[DFT (PBEsol)] lithiophilite (lithium manganese(II) phosphate), +3% uniaxial deformation along [001] (remark: not the ground state; doubtful): electron band mass = 3.87 m0
[DFT (PBEsol)] LaBi2O4Cl (space group P4/mmm, no. 123), sheared by +2.25% between the [110] and [001] axes: electron band mass = 0.27 m0